Simulation summary

According to PBE0-D3(BJ)/SMD//B3LYP-D4, the cleavage of the Ge–Ge bond in the Ge cluster model Ge(GeH$_3$)(OH)$_2$-GeH$_3$ by aqueous HF$_2$⁻ (3 further explicit waters, etchant at 1 mol/L, associative path) (remark: this method missed its lab check; ωB97M-V's barriers for Ge and SiGe are far above those from measured etch rates) has an activation free energy at 25 °C (largest rise from the reactants or any earlier minimum) of 112.3 kJ/mol and a log10 of the pseudo-first-order Eyring rate constant per bond in s⁻¹ at 25 °C and 1 mol/L etchant of -6.9.
At the ωB97M-V/C-PCM//B3LYP-D4 level, the reaction of ClO⁻ with SiH(OH)-Si in aqueous solution (Si-Si bond oxidation, (100)-like edge of a Si10 cage cluster capped with H) (3 further explicit waters, etchant at 1 mol/L, multistep oxidation) (remark: this method missed its lab check; only the oxidant's O transfer was searched, and its Cl transfer may be much faster) shows an activation free energy at 25 °C (largest rise from the reactants or any earlier minimum) of 36.0 kJ/mol and a log10 of the pseudo-first-order Eyring rate constant per bond in s⁻¹ at 25 °C and 1 mol/L etchant of 6.5.
At the LC-ωPBE-D3(BJ)/SMD//B3LYP-D4 level, the aqueous oxidation of the Si-Si bond of SiF-Si at a corner of a ten-atom cage cut from silicon and capped with H, as on a (111) face (a cluster model of silicon) by ClO⁻ (3 further explicit waters, etchant at 1 mol/L, multistep oxidation) (remark: this method missed its lab check; the vibrations don't confirm a saddle; only the oxidant's O transfer was searched, and its Cl transfer may be much faster) shows an activation free energy at 25 °C (largest rise from the reactants or any earlier minimum) of 52.4 kJ/mol and a log10 of the pseudo-first-order Eyring rate constant per bond in s⁻¹ at 25 °C and 1 mol/L etchant of 3.6.
According to DLPNO-CCSD(T)/CBS//B3LYP-D4 plus ωB97M-V/SMD solvation, the aqueous cleavage of the Si-N bond of Si(NH2)(OH)2-NH2 (a cluster model of silicon nitride) by HF with HCl (3 further explicit waters, etchant at 1 mol/L, its parts already together, a second alternative to the lowest path found, associative path) (remark: this method missed its lab check; ωB97M-V's Si-N barriers are far below those from measured etch rates) has an activation free energy at 25 °C (largest rise from the reactants or any earlier minimum) of 51.7 kJ/mol.
At the DLPNO-CCSD(T)/CBS//B3LYP-D4 plus ωB97M-V/SMD solvation level, the aqueous cleavage of the Si-Si bond of SiHF2-SiH3 (a cluster model of silicon) by water (helped by NH3) (3 further explicit waters, etchant at 1 mol/L, associative path) (remark: this method missed its lab check) shows an activation free energy at 25 °C (largest rise from the reactants or any earlier minimum) of 55.0 kJ/mol and a log10 of the pseudo-first-order Eyring rate constant per bond in s⁻¹ at 25 °C and 1 mol/L etchant of 3.2.
According to LC-ωPBE-D3(BJ)/SMD//B3LYP-D4, acid hydrolysis of the Si–O bond in the SiO$_2$ cluster model Si(OSiH$_3$)F$_2$-OSiH$_3$ by aqueous H$_3$O⁺ (2 further explicit waters, etchant at 1 mol/L, associative path) (remark: this method missed its lab check; a lower path may exist; probably too high, as the hydronium must stay beside the bond) has an activation free energy at 25 °C (largest rise from the reactants or any earlier minimum) of 86.3 kJ/mol and a log10 of the pseudo-first-order Eyring rate constant per bond in s⁻¹ at 25 °C and 1 mol/L etchant of -2.3.
According to r²SCAN-D4/SMD//B3LYP-D4, the aqueous oxidation of the Si-Ge bond of Si(GeH3)(SiH3)(OH)-GeH3 (a cluster model of SiGe) by HO2⁻ (3 further explicit waters, etchant at 1 mol/L, multistep oxidation) (remark: this method missed its lab check; ωB97M-V's barriers for Ge and SiGe are far above those from measured etch rates) has an activation free energy at 25 °C (largest rise from the reactants or any earlier minimum) of 38.3 kJ/mol and a log10 of the pseudo-first-order Eyring rate constant per bond in s⁻¹ at 25 °C and 1 mol/L etchant of 6.1.
According to ωB97M-V/C-PCM//B3LYP-D4, the oxidation of the Si-Si bond in the SiH(OSiH$_3$)(SiH$_3$)-SiH$_3$ cluster (a model for the native oxide of silicon) by H$_2$O$_2$ in the presence of HF in aqueous medium (3 further explicit waters, etchant at 1 mol/L, its parts already together, multistep oxidation) (remark: this method missed its lab check) has an activation free energy at 25 °C (largest rise from the reactants or any earlier minimum) of 116.4 kJ/mol and a log10 k (Eyring, per bond, k in s⁻¹, 25 °C, 1 M preassociated etchant) of -7.6.
According to PBE0-D3(BJ)/SMD//B3LYP-D4, the reaction GeH$_3$-H + HF$_2$⁻ in water with NH$_4$⁺, breaking the Ge-H bond (3 further explicit waters, etchant at 1 mol/L, its parts already together, direct path with no adduct) (remark: this method missed its lab check; ωB97M-V's barriers for Ge and SiGe are far above those from measured etch rates) has an activation free energy at 25 °C (largest rise from the reactants or any earlier minimum) of 121.5 kJ/mol and a log10 k (Eyring, per bond, k in s⁻¹, 25 °C, 1 M preassociated etchant) of -8.5.
According to PBE0-D3(BJ)/SMD//B3LYP-D4, the aqueous cleavage of the Si-C bond of Si(OH)2F-CH2SiH3 (a cluster model of SiC or SiCO) by water (helped by NH3) (3 further explicit waters, etchant at 1 mol/L, associative path) (remark: this method missed its lab check) has an activation free energy at 25 °C (largest rise from the reactants or any earlier minimum) of 121.4 kJ/mol and a log10 of the pseudo-first-order Eyring rate constant per bond in s⁻¹ at 25 °C and 1 mol/L etchant of -8.5.
At the PBE0-D3(BJ)/SMD//B3LYP-D4 level, the aqueous cleavage of the Hf-O bond of Hf(OH)3-OHf(OH)3 (a cluster model of HfO2) by water (1 further explicit water, in pure water, hydrolysis) (remark: this method missed its lab check; the metal has fewer neighbors than in many solids, so may react far more easily than its film; the metal may hold too few waters; ωB97M-V's barriers on metals are below measured ones; forms with a further bridge, which can be much lower, were left out) shows an activation free energy at 25 °C (largest rise from the reactants or any earlier minimum) of 37.4 kJ/mol and a log10 k (Eyring, per bond, k in s⁻¹, 25 °C, pure water) of 6.2.
According to r²SCAN-D4/SMD//B3LYP-D4, the oxidation of the Ge–Si bond in the SiGe cluster model Ge(OH)$_3$-SiH$_3$ by H$_2$SO$_5$ in aqueous solution (3 further explicit waters, etchant at 1 mol/L, its parts already together, multistep oxidation) (remark: this method missed its lab check; ωB97M-V's barriers for Ge and SiGe are far above those from measured etch rates) has an activation free energy at 25 °C (largest rise from the reactants or any earlier minimum) of 59.6 kJ/mol and a log10 k (Eyring, per bond, k in s⁻¹, 25 °C, 1 M preassociated etchant) of 2.3.
At the LC-ωPBE-D3(BJ)/SMD//B3LYP-D4 level, the oxidation of the germanium model compound GeHF$_2$–GeH$_3$ at its Ge–Ge bond by the HO$_2$⁻ anion in water (3 further explicit waters, etchant at 1 mol/L, an alternative to the lowest path found, multistep oxidation) (remark: this method missed its lab check; rough, as a constrained structure stands in for a saddle; ωB97M-V's barriers for Ge and SiGe are far above those from measured etch rates) shows an activation free energy at 25 °C (largest rise from the reactants or any earlier minimum) of 150.0 kJ/mol.
At the ωB97M-V/C-PCM//B3LYP-D4 level, the attack of HF$_2$⁻, accompanied by NH$_4$⁺, that cleaves the Ga–N bond of Ga(OH)$_2$(H$_2$O)-NHGa(OH)$_2$(H$_2$O) (a molecular model of GaN) in water (3 further explicit waters, etchant at 1 mol/L, its parts already together, an alternative to the lowest path found, a path on which the metal first binds the new group) (remark: this method missed its lab check; the metal has fewer neighbors than in many solids, so may react far more easily than its film; the metal may hold too few waters; ωB97M-V's barriers on metals are below measured ones; forms with a further bridge, which can be much lower, were left out) shows an activation free energy at 25 °C (largest rise from the reactants or any earlier minimum) of 77.5 kJ/mol.
According to ωB97M-V/SMD//B3LYP-D4, Hf-O bond scission in HfF$_3$-OSi(OH)$_3$ (Hf silicate cluster model) by H$_2$O$_2$ in water without O-O bond cleavage (3 further explicit waters, etchant at 1 mol/L, a path on which the metal first binds the new group) (remark: this method missed its lab check; B3LYP-D4 and ωB97M-V disagree, so the saddle may be misplaced; the metal has fewer neighbors than in many solids, so may react far more easily than its film; the metal may hold too few waters; ωB97M-V's barriers on metals are below measured ones; forms with a further bridge, which can be much lower, were left out) has an activation free energy at 25 °C (largest rise from the reactants or any earlier minimum) of 35.3 kJ/mol and a log10 of the pseudo-first-order Eyring rate constant per bond in s⁻¹ at 25 °C and 1 mol/L etchant of 6.6.
At the LC-ωPBE-D3(BJ)/SMD//B3LYP-D4 level, the Si-O bond cleavage of cluster Si(CH$_2$CH$_2$CF$_3$)(OH)$_2$-OSiH$_3$ (modelling a low-k film or a silane monolayer) by aqueous HF (3 further explicit waters, etchant at 1 mol/L, associative path) (remark: this method missed its lab check) shows an activation free energy at 25 °C (largest rise from the reactants or any earlier minimum) of 66.8 kJ/mol and a log10 of the pseudo-first-order Eyring rate constant per bond in s⁻¹ at 25 °C and 1 mol/L etchant of 1.1.
At the ωB97M-V/SMD//B3LYP-D4 level, oxidation of the Si-H bond of Si(SiH$_3$)F$_2$-H by H$_2$O$_2$ in NH$_3$-containing aqueous solution, Si(SiH$_3$)F$_2$-H modelling Si (3 further explicit waters, etchant at 1 mol/L, its parts already together, multistep oxidation) (remark: this method missed its lab check; probably too high, as this functional overestimates saddles with a long O-O bond) shows a Gibbs free energy of activation ΔG‡ at 25 °C for the greatest climb from the reactants or any previously reached minimum (whether or not on the path) of 77.5 kJ/mol and a log10 k (Eyring, per bond, k in s⁻¹, 25 °C, 1 M preassociated etchant) of -0.8.
According to ωB97M-V/C-PCM//B3LYP-D4, the aqueous cleavage of the Ge-Ge bond of Ge(OGeH3)(GeH3)2-GeH3 (a cluster model of germanium under its native oxide) by F⁻ (3 further explicit waters, etchant at 1 mol/L, direct path with no adduct) (remark: this method missed its lab check; ωB97M-V's barriers for Ge and SiGe are far above those from measured etch rates) has an activation free energy at 25 °C (largest rise from the reactants or any earlier minimum) of 123.8 kJ/mol and a log10 of the pseudo-first-order Eyring rate constant per bond in s⁻¹ at 25 °C and 1 mol/L etchant of -8.9.
At the ωB97M-V/SMD//B3LYP-D4 level, the aqueous etch step in which H2O cleaves the Ge-Ge bond of Ge(GeH$_3$)$_2$(OH)-GeH$_3$ (cluster model of Ge) with assistance from H$_3$PO$_4$ (3 further explicit waters, etchant at 1 mol/L, an alternative to the lowest path found, direct path with no adduct) (remark: this method missed its lab check; ωB97M-V's barriers for Ge and SiGe are far above those from measured etch rates) shows an activation free energy at 25 °C (largest rise from the reactants or any earlier minimum) of 150.7 kJ/mol.
At the r²SCAN-D4/SMD//B3LYP-D4 level, the scission of the Si–O bond in the borosilicate glass model cluster Si(OH)$_3$-OB(OH)$_2$ by aqueous H$_2$PO$_4$⁻ (3 further explicit waters, etchant at 1 mol/L, associative path) (remark: this method missed its lab check) shows an activation free energy at 25 °C (largest rise from the reactants or any earlier minimum) of 50.6 kJ/mol and a log10 of the pseudo-first-order Eyring rate constant per bond in s⁻¹ at 25 °C and 1 mol/L etchant of 3.9.
According to r²SCAN-D4/SMD//B3LYP-D4, Si–N bond scission by aqueous HF/H$_3$PO$_4$ in the SiN_x model cluster Si(OH)$_2$F-NHSiH$_3$ (3 further explicit waters, etchant at 1 mol/L, its parts already together, an alternative to the lowest path found, associative path) (remark: this method missed its lab check; ωB97M-V's Si-N barriers are far below those from measured etch rates) has an activation free energy at 25 °C (largest rise from the reactants or any earlier minimum) of 45.4 kJ/mol.
At the ωB97M-V/SMD//B3LYP-D4 level, the cleavage of the Ge–Si bond by aqueous OH⁻ in the Ge(SiH$_3$)(OH)$_2$-SiH$_3$ cluster model of SiGe (1 further explicit water, etchant at 1 mol/L, associative path) (remark: this method missed its lab check; with so few waters the barrier may be far off; ωB97M-V's barriers for Ge and SiGe are far above those from measured etch rates) shows an activation free energy at 25 °C (largest rise from the reactants or any earlier minimum) of 59.1 kJ/mol, a log10 of the pseudo-first-order Eyring rate constant per bond in s⁻¹ at 25 °C and 1 mol/L etchant of 2.4 and a decimal logarithm of the second-order Eyring rate coefficient per bond in dm³ mol⁻¹ s⁻¹ at 25 °C and infinite dilution of 4.0.
At the LC-ωPBE-D3(BJ)/SMD//B3LYP-D4 level, the reaction Ge(OH)F$_2$-GeH$_3$ + H2O (Ge-Ge cleavage, aqueous, Ge cluster model) (3 further explicit waters, in pure water, associative path) (remark: this method missed its lab check; ωB97M-V's barriers for Ge and SiGe are far above those from measured etch rates) shows an activation free energy at 25 °C (largest rise from the reactants or any earlier minimum) of 190.2 kJ/mol and a log10 k (Eyring, per bond, k in s⁻¹, 25 °C, pure water) of -20.5.
According to PBE0-D3(BJ)/SMD//B3LYP-D4, the aqueous Ge(OGeH$_3$)(OH)$_2$-OGeH$_3$ + H$_2$O$_2$ reaction (Ge–O cleaved, etchant O–O bond preserved, GeO$_2$ cluster model) (3 further explicit waters, etchant at 1 mol/L, associative path) (remark: this method missed its lab check) has an activation free energy at 25 °C (largest rise from the reactants or any earlier minimum) of 55.1 kJ/mol and a log10 of the pseudo-first-order Eyring rate constant per bond in s⁻¹ at 25 °C and 1 mol/L etchant of 3.1.
According to LC-ωPBE-D3(BJ)/SMD//B3LYP-D4, HCl attack on a HfF$_3$-OHf(OH)$_3$ cluster representing HfO$_2$ with Hf–O bond rupture in aqueous medium (3 further explicit waters, etchant at 1 mol/L, its parts already together, a path on which the metal first binds the new group) (remark: this method missed its lab check; the metal has fewer neighbors than in many solids, so may react far more easily than its film; the metal may hold too few waters; ωB97M-V's barriers on metals are below measured ones; forms with a further bridge, which can be much lower, were left out) has an activation free energy at 25 °C (largest rise from the reactants or any earlier minimum) of 66.4 kJ/mol and a log10 k (Eyring, per bond, k in s⁻¹, 25 °C, 1 M preassociated etchant) of 1.2.
According to ωB97M-V/SMD//B3LYP-D4, the aqueous cleavage of the Si-Ge bond of Si(GeH3)(OH)2-GeH3 (a cluster model of SiGe) by water (1 further explicit water, in pure water, direct path with no adduct) (remark: this method missed its lab check; ωB97M-V's barriers for Ge and SiGe are far above those from measured etch rates) has an activation free energy at 25 °C (largest rise from the reactants or any earlier minimum) of 87.5 kJ/mol and a log10 k (Eyring, per bond, k in s⁻¹, 25 °C, pure water) of -2.5.
According to LC-ωPBE-D3(BJ)/SMD//B3LYP-D4, the aqueous cleavage of the Si-O bond of Si(CH3)2(OH)-OH (a cluster model of a low-k organosilicate) by OH⁻ (3 further explicit waters, etchant at 1 mol/L, associative path) (remark: this method missed its lab check) has an activation free energy at 25 °C (largest rise from the reactants or any earlier minimum) of 70.4 kJ/mol and a log10 of the pseudo-first-order Eyring rate constant per bond in s⁻¹ at 25 °C and 1 mol/L etchant of 0.5.
At the ωB97M-V/SMD//B3LYP-D4 level, the Ga–As bond-breaking reaction of the GaAs model cluster Ga(OH)$_2$(H$_2$O)-AsH$_2$ with AcOH in water (3 further explicit waters, etchant at 1 mol/L, a path on which the metal first binds the new group) (remark: this method missed its lab check; the metal has fewer neighbors than in many solids, so may react far more easily than its film; the metal may hold too few waters; ωB97M-V's barriers on metals are below measured ones) shows an activation free energy at 25 °C (largest rise from the reactants or any earlier minimum) of 77.5 kJ/mol and a log10 of the pseudo-first-order Eyring rate constant per bond in s⁻¹ at 25 °C and 1 mol/L etchant of -0.8.
According to ωB97M-V/SMD//B3LYP-D4, the Si–N bond-breaking reaction between H3PO4 and SiF3-NHSi(OH)3 (silicon nitride in the cluster approximation) under aqueous conditions (3 extra explicit H2O, [etchant] = 1 M, associative alternative to the lowest pathway found) (remark: this method missed its lab check; rough, as a constrained structure stands in for a saddle; the vibrations don't confirm a saddle; ωB97M-V's Si-N barriers are far below those from measured etch rates) has an activation free energy at 25 °C (largest rise from the reactants or any earlier minimum) of 46.6 kJ/mol.
According to LC-ωPBE-D3(BJ)/SMD//B3LYP-D4, the Si-O bond-breaking step in wet etching of SiO$_2$ (modeled by the Si(OH)$_2$F-OSi(OH)$_3$ cluster) by liquid water (4 further explicit waters, in pure water, associative path) (remark: this method missed its lab check) has an activation free energy at 25 °C (largest rise from the reactants or any earlier minimum) of 54.2 kJ/mol and a log10 k (Eyring, per bond, k in s⁻¹, 25 °C, pure water) of 3.3.
According to PBE0-D3(BJ)/SMD//B3LYP-D4, the W-O bond-breaking step in wet etching of WO$_3$ (modeled by the WO$_2$(OH)-OWO$_2$OH cluster) by liquid water (1 further explicit water, in pure water, hydrolysis) (remark: this method missed its lab check; the metal has fewer neighbors than in many solids, so may react far more easily than its film; the metal may hold too few waters; ωB97M-V's barriers on metals are below measured ones; forms with a further bridge, which can be much lower, were left out) has an activation free energy at 25 °C (largest rise from the reactants or any earlier minimum) of 32.2 kJ/mol and a log10 k (Eyring, per bond, k in s⁻¹, 25 °C, pure water) of 7.2.
At the r²SCAN-D4/SMD//B3LYP-D4 level, the aqueous Si(OSiH$_3$)(OH)$_2$-OSiH$_3$ + H$_2$O$_2$ reaction (Si–O cleaved, etchant O–O bond preserved, SiO$_2$ cluster model) (3 further explicit waters, etchant at 1 mol/L, an alternative to the lowest path found, associative path) (remark: this method missed its lab check) shows an activation free energy at 25 °C (largest rise from the reactants or any earlier minimum) of 77.5 kJ/mol.